Simulation summary

r2SCAN predicts that SrPuRuO6 (P-31c, no. 163) has a density of states effective mass for electrons of 12 m_e, an effective density of states in the conduction band at room temperature of 1.1e+21 cm^-3, an energy separation to the next conduction band of the same spin of 0.01 eV, an effective mass (holes) of 27 m_e, a hole density-of-states effective mass of 16 m_e and a Nv at room temperature of 1.7e+21 cm^-3.